## dicalcium stannate in Pbam
DFT-HSE06 results
calculated band gap: 4.5 eV
experimental value: band gap = 5.05 eV

## Ga32PbBa7O56 in C2
DFT-r2SCAN results
calculated band gap: 3.2 eV

## Ta7BiO19 in P-6c2
DFT-HSE06 results
calculated band gap: 4.5 eV

## ZrMg4N4 in P-1
r²SCANh results
calculated band gap: 2.5 eV

## ordered Cd0.6Zn0.4Te0.2Se0.8 in Imm2
DD-RSH-CAM with spin-orbit coupling results
calculated band gap: 1.6 eV

## In2HgCu2S5 in Cm
HSE06+D3 results
calculated band gap: 0.9 eV

## AgCdInSe3 in C2221
DD-RSH-CAM with spin-orbit coupling results
calculated band gap: 1.4 eV

## Al5Se8 in F-43m
DFT-r2SCAN results
calculated band gap: 0.0 eV

## RuAg24Sb7O32 in P1
DFT-HSE06 results
calculated band gap: 1.2 eV

## Ta2HfTe6 in P-31m
vdW-DF-cx results
calculated band gap: 0.0 eV

## BaZn2O3 in Immm
r²SCANh results
calculated band gap: 3.0 eV

## Ti(CO3)2 in P21/c
DD-RSH-CAM results
calculated band gap: 5.3 eV

## boric oxide in R-3c
DFT-HSE06 results
calculated band gap: 8.3 eV
experimental value: B2O3 (amorphous): optical gap = 7.2 eV

## AlSc2Se in Cmcm
DFT-r2SCAN results
calculated band gap: 0.0 eV

## ordered MgSiAs0.5P1.5 in C2
DFT-HSE06 results
calculated band gap: 1.9 eV

## TaZr7O16 in P1
DFT-HSE06 results
calculated band gap: 1.0 eV

## AgLuBa2O4 in P4/mmm
G0W0 with spin-orbit coupling results
calculated band gap: 2.9 eV

## GaCd2LiS4 in Pmn21
DFT-HSE06 results
calculated band gap: 3.2 eV

## ZnCaTeSe in R3m
DFT-HSE06 results
calculated band gap: 2.4 eV

## Sc2SrBa2O6 in I4/mmm
DFT-HSE06 results
calculated band gap: 4.0 eV

## Mg4TiN4 in P-1
DFT-HSE06 results
calculated band gap: 2.8 eV

## YSbSe3 in Pnma
DD-r²SCANH with spin-orbit coupling results
calculated band gap: 1.7 eV

## ordered ZnTe0.5Se0.5 in I-42d
HSE06+D3 results
calculated band gap: 2.4 eV
experimental value: ZnTe0.5Se0.5 (alloy, F-43m): band gap = 2.3 eV

## Cu8BiAg16P7S32 in I-4
r²SCANh results
calculated band gap: 1.1 eV

## Mo5SrO8 in P21/c
DFT-r2SCAN results
calculated band gap: 0.2 eV

## Ca12Bi7Ge12AsO48 in R-3
r²SCANh results
calculated band gap: 3.9 eV

## CuZn2GaS4 in I-42m
DD-r²SCANH with spin-orbit coupling results
calculated band gap: 3.0 eV

## Na2MgSnS4 in I-4
DFT-HSE06 results
calculated band gap: 3.4 eV

## Y8Sc23TiO48 in P2
DFT-HSE06 results
calculated band gap: 2.5 eV

## Ga8Te12S3 in C2/c
DD-RSH-CAM with spin-orbit coupling results
calculated band gap: 1.1 eV

## Bi3Nb12ReO36 in P1
DFT-r2SCAN results
calculated band gap: 1.4 eV

## ordered CuIn0.5Al0.5SeS in P1
r²SCANh results
calculated band gap: 1.6 eV